formula, case, functional, remark, quadrupole coupling C_Q of ¹¹⁵In [MHz], field-gradient asymmetry η
low-density non-crystalline InGaZnO₄ (mass density 4.75 g/cm³), "In atom (bonded to 5 O; 3.84 Å from the defect) at interstitial H (charge +1; as a hydroxyl; nearest metals Ga at 2.4 Å, Zn at 2.6 Å, Ga at 3.2 Å, In at 3.2 Å and Ga at 3.4 Å)", DFT-r2SCAN, "such values missed their lab check, which had only other elements; a learned potential made the glass; includes a lasting rearrangement of the glass", 231, 0.78